Crystal  Space group  System  Functional  Remark  Result
diffusion of the pair of substitutional Al and a vacancy on Si sites along the Σ5 (310)[001] symmetric tilt grain boundary in fluorite NiSi2  -  -  GGA-PBEsol  not checked against measurements  segregation energy from the same defect in bulk NiSi2 (negative if bound) 0.33 eV
pristine Cu(100)  -  ordered monolayer of the carboxylic acid C7H5F9O2 (R-COOH → RCOO* + ½ H2, R = 1H,1H,2H,2H-perfluorohexyl), 2.63 molecules/nm², 1 per cell  BEEF-vdW on rev-vdW-DF2 geometries  this kind of calculation missed its lab check; such changes were mostly too negative  change in work function on coating 0.20 eV
Mo diffusion along the (10-11)[1-210] symmetric tilt grain boundary in hcp Ru  -  -  GGA-PBEsol  the same calculation in r2SCAN missed its lab check  activation energy including any defect formation (along [1-210]) 4.12 eV; activation energy including any defect formation (along [10-1-2]) 4.84 eV; activation energy in the easiest direction minus the bulk's -1.43 eV; activation energy in the easiest direction minus the bulk's, plus the segregation energy -1.68 eV
Ir  Fm-3m, no. 225  W solute atom at the (111) surface, vicinal (332) face without reconstruction, 12.5 Å terraces separated by close-packed B ledges (triangular microfacets), one ledge-attached W adatom per 8.1 Å of ledge  r²SCAN+rVV10 on rescaled PBEsol geometries  -  magnetic moment of W 0.0 μB
alpha-MoO3  Pnma, no. 62  Mo-site Au (AuMo)  HSE  spin-orbit coupling matters here, and is left out; less sure for a partly filled d or f shell; a charge may not be stable; an unsure finite-size correction; the carriers may be the host's own; the host's gap is unsure  transition level above valence band (-4/-5) 3.45 eV; transition level below conduction band (-4/-5) 0.07 eV
NH2 on Si-terminated tetragonal WSi2(112) at an initial Si adatom coverage of 14.5 × 10¹⁴ cm⁻²  -  surface cell area 1.24 nm²  rev-vdW-DF2  the search may have missed a lower arrangement of the layer  net Bader charge on the adsorbate -0.74 e; work function change on adsorption -0.34 eV; highest harmonic wavenumber of the adsorbate 3539 cm-1
(101) face of alpha-cristobalite SiO2 carrying 4.9 hydroxyls per square nanometre as single silanols  -  C atom (in a molecule with no bond to the surface; bonded to H, 2 C and Ir; one of 8 alike) of intact adsorbed (1,3-cyclohexadiene)(methylcyclopentadienyl)iridium, surface coverage 0.61 nm⁻²  r²SCAN+rVV10  -  bond length C-H 1.08 Å; shortest bond length C-C 1.43 Å; longest bond length C-C 1.44 Å; bond length C-Ir 2.12 Å; height above the adsorbate-free surface's top heavy atom 1.0 Å
Ga-site-doped GaN (P63mc, [Ti]/([Ti]+[Ga]) = 2.78%, N_Ti = 1.2×10²¹ cm⁻³)  -  neutral dopant array, unrelaxed cell (undoped r2SCAN lattice), site symmetry m, SOC off  HSE06 on r²SCAN geometries  this method missed its lab check; another form is close in energy, and other methods may prefer it; other states lie between the host-like edges  theoretical change in the band gap on doping (between the host-like band edges) 0.115 eV
underdense amorphous InGaZnO4 of density 5.24 g/cm³  -  In atom (bonded to 6 O and 1 H; to 5 O without the defect; 2.39 Å from the defect) at an O vacancy with one H 4.2 Å away (charge -1; as H on metal; the missing O was bonded to 2 In and 1 Zn; the metals nearest to the vacant site are In at 1.6 Å, In at 1.8 Å, Zn at 2.2 Å, Zn at 2.6 Å and In at 3.4 Å)  LAK on r²SCAN geometries  such values missed their lab check, which had only other elements; a learned potential made the glass; metals trap two of the electrons, and in HSE06 such forms are almost never as stable as charge +1  quadrupole coupling C_Q of ¹¹⁵In -229 MHz
initially bare α-Al2O3(0001), after replacing 2.9 O per nm² by 2 Cl each  -  1.37 nm² cell  r²SCAN+rVV10  a rebuilt layer, which a real surface needn't reach  highest occupied level of the slab's upper half (relative to vacuum) -7.73 eV; lowest unoccupied level of the slab's upper half (relative to vacuum) -2.78 eV
a free-standing (112) film of 8 cation layers cut from tetragonal (P42/nmc) ZrO2  -  indexed on a 3.6 × 3.6 × 5.2 Å cell, with 1 HCl taken up on each face per 37 Å² cell  LDA on r²SCAN+rVV10 geometries  not checked against measurements; the bare film is only metastable; it may have no barrier to the lower form; only metastable  energy change from the bare film (per HCl taken up, negative if favorable) -2.625 eV
a-Si3N4 with NH2 and NH surface densities of 4.3 and 4.3 nm⁻²  -  band of the wag of NH2 bonded to Si (mixed with the rock of CH3 bonded to Si; the lower in wavenumber of 2 such; one mode per cell) at the reacting site after the step N-H* + SiMe3(NMe2) → N-SiMe3* + HNMe2, cell area 1.2 nm²  r²SCAN+rVV10  one small patch, and a learned potential made the glass; the product may have lower forms; less sure, as it couples to atoms that were held  share of the named motion in the band 54 %
Cl diffusion along the coincidence interface of Rh(111) with β-Si3N4(0001)  -  matched at 25:3 surface cells, rotated by 30°, Si3N4 strained by 2% and 2%  GGA-PBEsol  the same calculation in r2SCAN missed its lab check; an idealized interface  migration barrier of the pair of substitutional Cl and a vacancy on Rh sites (along [-101]) 3.09 eV; migration barrier of the pair of substitutional Cl and a vacancy on Rh sites (along [1-21]) 3.09 eV; migration barrier of the Cl interstitial or interstitialcy (along [-101]) 3.27 eV; migration barrier of the Cl interstitial or interstitialcy (along [1-21]) 3.27 eV
rhombohedral LaAlO3  R-3c  N on O's site next to a vacancy of Al, charge +1, C1 symmetry, local vibrational mode: the 2nd highest of 2, an asymmetric O-N-O stretch  r²SCAN  -  share of the mode's kinetic energy (on the defect's N) 0.55; share of the mode's kinetic energy (on an O 1.38 Å from the defect's N) 0.26; share of the mode's kinetic energy (on an O 1.34 Å from the defect's N) 0.08; angle of the motion from the c axis (for the defect's N) 67 degrees
hydroxylated rutile SnO2(110), with 4.7 terminal OH and 4.7 bridging OH per nm²  -  O atom (in C2F3O2; bonded to C; accepting an H bond from O) of the adsorbed product of the step OH* + CF3COOH → O2CCF3* + H2O, coverage 0.78 per nm²  r²SCAN+rVV10  the product may have lower forms  bond length O-C 1.22 Å; hydrogen-bond length from H to its acceptor (accepted from O) 1.53 Å; height above the adsorbate-free surface's top heavy atom 1.2 Å
organosilicate glass (SiCOH) with one methyl group to three Si (modelled as Si30C10O55H30)  -  reaction Si-CH3 + HBr → Si-Br + CH4 of one molecule with one Si-CH3 bond, at one 1.83 Å bond picked as typical, with the attacked Si bonded to 3 O and 1 C, and the leaving C to 3 H and 1 Si at angles of 110°, 110° and 112° to the bond  r²SCAN+rVV10  the glass is a bond-switching model  zero-point correction to the energy of the molecule beside the bond before it reacts (relative to the free gas and the empty glass) 0.07 eV; zero-point correction to the transition-state energy (relative to the free gas and the empty glass) 0.04 eV; zero-point correction to the reaction energy (from the free gas and the empty glass, with the by-product removed to the gas) 0.08 eV
lone Pd adatom on Mo(110) with 0.5 ML of O preadsorbed at threefold hollows in a (2×1) pattern  -  incl. any reaction with the surface  GGA-PBEsol  the same calculation in r2SCAN+rVV10 missed its lab check; it reacts with the surface, and a lower structure may well be missing  binding energy against the free atom (positive if bound) 3.94 eV
wurtzite AlN  P63mc, no. 186  B–Si complex (BAl–SiAl), charge -1, C1 symmetry, local vibrational mode: the 3rd highest of 4, mostly of atoms other than the defect's Si and B, in a phonon gap  r²SCAN  its lab check passed, but had no case like this  harmonic wavenumber 599 cm-1; harmonic wavenumber (¹⁰B in place of ¹¹B at the defect's B) 600 cm-1
SiH2Cl2(ads) on the clean (001) surface of tetragonal W2N isotypic with β-Mo2N  -  molecular adsorption, coverage 0.68 nm⁻²  vdW-DF2  the same calculation in r2SCAN+rVV10 missed its lab check; the surface is metastable, as it has a lower form; at best metastable, as a reacted form is lower in r2SCAN+rVV10  adsorption energy (negative if bound) -0.55 eV
AlAs (F-43m) with S on 3.12% of the As sites (6.8×10²⁰ cm⁻³)  -  periodic array of neutral dopants, at the undoped r2SCAN lattice, no spin-orbit coupling  HSE06 on r²SCAN geometries  not checked against measurements  Fermi level above the conduction band edge (undoped host with as many electrons in rigid bands) 0.337 eV; density of states at the Fermi level (undoped host with as many electrons in rigid bands) 3.5e+21 per eV per cm³
GaF3(01-12) at its sixfold site  -  reaction Ga(OCH3)2* + F* → Ga vacancy + GaF(OCH3)2(g) at a top Ga atom (originally bonded to 6 F), 2.01 nm² cell  rev-vdW-DF2//r²SCAN+rVV10  not checked against measurements; a state may be metastable  desorption energy of the etch product 4.37 eV
gaseous Ga(NH3)  -  name: amminegallium  binary-encounter-Bethe (BEB) theory on G0W0 levels//ωB97X-D3(BJ)  not checked against measurements  electron energy at the peak of the ionization cross section 56 eV
4H-SiC  P63mc, no. 186  Al–B complex (AlSi–BC), 4H polytype, charge +1, spin 1/2, on the hexagonal site of Si and the quasi-cubic site of C, about Cs symmetry, nucleus: Si with 3 C at 1.87 to 1.90 Å and 1 B at 1.93 Å, 1.93 Å from the atom with the most spin  DD-PBE0 on HSE06 geometries  this charge is never the stable one; probably depends on the cell's size  net spin on the atom (in its Voronoi cell) 0.001 electrons
amorphous In-Ga-Zn oxide (In:Ga:Zn = 3:1:1)  -  O atom (bonded to 2 In and 2 Zn; 3.03 Å from the defect) at an O vacancy holding one H (charge +1; as H on metal; the missing O was bonded to 2 In and 2 Zn; nearest metals Zn at 1.5 Å, In at 2.2 Å, In at 2.3 Å, Zn at 2.3 Å and Zn at 3.4 Å)  LAK on r²SCAN geometries  such values missed their lab check; a learned potential made the glass  quadrupole coupling C_Q of ¹⁷O -1.96 MHz